Simulation summary

We ran PBEsol on MgAlSc8Cd2Zn4 (P2/m) and found that its formation energy is -0.32 eV/atom.
When Sn3Bi2Se3Te3 (C2/m) is calculated with LAK, the density of states within about 0.4 eV of the Fermi level is 0.272 states/eV per atom.
We ran r²SCAN on Rb2Si2Se5 (C2/c) ((001)-plane biaxial strain: -3.6%) and found that its lattice constant a is 15.60 Å, its lattice constant b is 15.49 Å, its lattice constant c is 9.674 Å, its density is 3.651 g/cm³, its mean distance to the nearest neighbour is 2.491 Å and its shortest distance from Si to its first shell of neighbours is 2.171 Å.
We ran SCAN+rVV10 on intermetallic TiNbCu4Al2 (P4/mmm) (remark: doubtful) and found that its net magnetic moment is 0.14 μB/atom.